| formula | symmetry | system | theory | remark | result |
|---|---|---|---|---|---|
| second transition state in the aqueous cleavage of the Si-O bond of SiF-O at a bridgehead of the cage Si(OSiH2O)3SiH (a cluster model of SiO2) by F⁻ | - | 3 further explicit waters, etchant at 1 mol/L, associative path; at this point: Si-O breaks | B3LYP-D4/C-PCM | - | Si-O distance (bond to the leaving group) 2.306 Å; magnitude of the imaginary frequency 191 cm-1 |
| 4H-carborundum | P63mc | Ti-P pair (TiSi–PSi), 4H polytype, charge +1, on the Si site with 4 C at 1.88 to 1.89 Å, atom: Ti with 4 C at 1.99 to 2.05 Å, part of the defect | HSE06 ΔSCF on r2SCAN geometries | such values missed their lab check, which had only other elements | core-level Ti 2p binding-energy shift (relative to Ti on Si's site at charge 0) 0.48 eV |
| diamond cubic elemental silicon | - | Fe-Au pair (Fe_i–Au_Si), charge -1, spin 2, about Cs symmetry, nucleus: Si with 4 Si at 2.34 to 2.41 Å and 1 Fe at 2.57 Å, 2.57 Å from the atom with the most spin | DD-PBE0 on HSE06 geometries | the ground state is unsure; the isotropic part lacks core polarization | isotropic ²⁹Si hyperfine coupling a -5.76 MHz; axial ²⁹Si hyperfine coupling b (A∥ = a + 2b) 0.86 MHz |
| zinc-blende ZnSe | F-43m | C substitutional on Zn (CZn), neutral, 1e20 defects/cm³ | HSE06 (partly with r2SCAN force constants) + T-matrix and Boltzmann transport | the same calculation in r2SCAN missed its lab check; from a small supercell, whose images affect the defect strongly | mean phonon-defect scattering rate from the force-constant change alone (0.5 THz) 1.4 ns⁻¹; mean phonon-defect scattering rate from the force-constant change alone (1 THz) 80 ns⁻¹; mean phonon-defect scattering rate from the force-constant change alone (1.5 THz) 110 ns⁻¹; mean phonon-defect scattering rate from the force-constant change alone (2 THz) 42 ns⁻¹; mean phonon-defect scattering rate from the force-constant change alone (3 THz) 34 ns⁻¹ |
| planar-constrained hexagonal h-GaN with 12.5% of the cations replaced by Ca and 12.5% by Sn | - | stress-free, one quasi-random Ga36Ca6Sn6N48 cell | r2SCAN+rVV10 | not checked against measurements | energy relative to the wurtzite phase 345.5 meV per formula unit |
| (Sr, Hf) co-substituted perovskite CaTiO3 (6 Sr on Ca sites and 6 Hf on Ti sites per 8 formula units) | - | one quasi-random cell, stress-free, space group P1, pseudocubic axes a ≤ b ≤ c | r2SCAN+rVV10 | not checked against measurements | lattice constant a 4.001 Å; lattice constant b 4.007 Å; lattice constant c 4.036 Å; volume per formula unit 64.71 Å³ |
| mixed OH/H termination of Si0.5Ge0.5(100), with OH on the dimer Si and H on the dimer Ge, on alternate sides of the row | - | etch step (*GeH)(*Si)2Si(OH) + HF(g) → (*Si)2SiF(OH) + *GeH2 (HF breaking the Si-Ge dimer bond), at a site where one Si atom starts bonded to O at 1.66, Si at 2.35, Si at 2.37, Ge at 2.47 Å, 1.22 nm² cell | HSE06-D3(BJ)//r2SCAN+rVV10 | r2SCAN+rVV10 missed its lab check on barriers; one random arrangement of the alloy | activation barrier (from the adsorbed state) 1.71 eV; transition-state energy (relative to the separated reactants) 1.08 eV; reverse barrier 2.44 eV |
| amorphous gallium zinc oxide with an atomic Ga:Zn ratio of 1:1 | - | O atom (neighbours Ga at 1.89 Å (which has 4 O), Ga at 1.89 Å (4 O), Zn at 2.09 Å (5 O), Zn at 2.16 Å (4 O)), defect-free, quenched sample 5, 1 eV broadening, energy scale calibrated to ZnO's measured peak | r2SCAN with a full core hole | not checked against measurements; a learned potential made the glass | peak cross-section of the O K-edge absorption (1st of 2 peaks) 1.61 Mb; peak cross-section of the O K-edge absorption (2nd of 2 peaks) 0.45 Mb |
| amorphous indium zinc oxide with an atomic In:Zn ratio of 5:1 | - | O atom (bonded to 3 In at 2.05 to 2.21 Å), defect-free, quenched sample 7 | r2SCAN with semicore states | such values missed their lab check; a learned potential made the glass | quadrupole coupling C_Q of ¹⁷O 3.30 MHz |
| H loss from SiH3Cl* to give SiH2Cl* and H* on the Si-terminated (10-12) facet of TaSi2 already carrying 15.7 F adatoms per nm² | - | 1.53 nm² cell | harmonic transition-state theory on optB88-vdW//rev-vdW-DF2 | the same calculation in rev-vdW-DF2 missed its lab check on clean surfaces' barriers; the surface itself rearranges; the layer rearranges into a lower form than its reference; an adsorbed state may be short-lived; it may split as it lands; the layer has a lower arrangement that the search missed; counts from the reactant's rearranged layer; the top may be too high, as its layer is in a higher form than the reactant's; the search may have missed a lower arrangement of the layer; may include a further rebuilding of the surface; the saddle is mainly another motion than the bond's breaking | log10 of the forward rate constant in s⁻¹ (200 °C) -4.5; log10 of the forward rate constant in s⁻¹ (300 °C) -1.9; log10 of the forward rate constant in s⁻¹ (400 °C) 0.0 |
| α-Al2O3 | R-3c | Ni on Al's site, charge -1, spin 1, about C3 symmetry, nucleus: Al with 6 O at 1.89 to 1.94 Å, 2.62 Å from the atom with the most spin | DD-PBE0 on HSE06 geometries | the isotropic part lacks core polarization | isotropic ²⁷Al hyperfine coupling a -1.39 MHz; axial ²⁷Al hyperfine coupling b (A∥ = a + 2b) 1.00 MHz |
| β-Si3N4(0001) with 6.0 Si-H and 6.0 NH per nm² | - | etch step (*N)2(*NH)SiH + HF(g) → (*N)2SiHF···*NH2 (HF adding across the Si-N back bond (to *NH)), 1.50 nm² cell | r2SCAN+rVV10 | - | computed gap of the thin slab with its surface states (before the step) 4.51 eV; computed gap of the thin slab with its surface states (at the transition state) 4.54 eV; computed gap of the thin slab with its surface states (with the products adsorbed) 4.57 eV |